Computed values

Ag2B in P63/mmc by PBEsol -> intrinsic resistivity at 300 K 11.1 uOhm cm
Ni2TaTi3 in Fmm2, no. 42 by r²SCAN -> intrinsic resistivity at 300 K 100.3 uOhm cm